Crystal	System	Functional	Smallest distance between an oxygen atom and any ruthenium atom [Å]	q_Bader(O solute) [e]	Voronoi polyhedron volume of the O impurity [Å3]
interstitial-site O at the 70° asymmetric boundary joining (10 -6 -4 1) and (8 -6 -2 -9) grain surfaces in Ru (hcp)	stability rank 56 (of 137 sites, from the most stable down) by ML interatomic potential, 0.99 solute atoms per nm² of area	r2SCAN	2.02	-1.00	10.3